DFT results

Crystal, Space group, Case, Method, Result
orthorhombic HgZn2Te3, "Imm2, no. 44", -, r2SCAN, unit cell dimension a 4.417 angstrom; lattice constant b 13.26 angstrom; c lattice constant 6.279 angstrom; mass per unit volume 6.447 g cm⁻³; average nearest-neighbour interatomic distance 2.676 angstrom
In4Bi, P-3m1, +0.8% uniaxial strain along [1-100], r2SCAN, unit cell dimension a 3.482 angstrom; c lattice constant 13.37 angstrom; mass per unit volume 7.961 g cm⁻³; average nearest-neighbour interatomic distance 3.311 angstrom; minimum first-shell coordination distance d_min of In 3.281 angstrom; largest In–ligand distance in the first coordination shell 3.482 angstrom
Pd3Ag, Pm-3m, -, r2SCAN, unit cell dimension a 3.952 angstrom; mass per unit volume 11.49 g cm⁻³; average nearest-neighbour interatomic distance 2.794 angstrom; minimum first-shell coordination distance d_min of Ag 2.794 angstrom; largest Ag–ligand distance in the first coordination shell 2.794 angstrom
orthorhombic AgInSTe, "I2_12_12_1, no. 24", -, r2SCAN, unit cell dimension a 6.082 angstrom; lattice constant b 6.323 angstrom; c lattice constant 12.03 angstrom; mass per unit volume 5.487 g cm⁻³; average nearest-neighbour interatomic distance 2.600 angstrom